Calculated properties

Al3ZnIr2Ca2 [#8] by r²SCAN (remark: metallic, and in good metals electrons carry most of the heat) => ratio of bulk to shear moduli (K/G) 1.70, longitudinal acoustic velocity 4.06 km/s, sound velocity v_T (shear mode) 2.33 km/s, average speed of sound 2.59 km/s, Debye temperature θ_D 284 K, κ_min 0.66 W/(m·K)
Al5NiCa [#123] by r²SCAN (remark: metallic, and in good metals electrons carry most of the heat) => ratio of bulk to shear moduli (K/G) 1.26, longitudinal acoustic velocity 7.34 km/s, sound velocity v_T (shear mode) 4.56 km/s, average speed of sound 5.03 km/s, Debye temperature θ_D 579 K, κ_min 1.4 W/(m·K)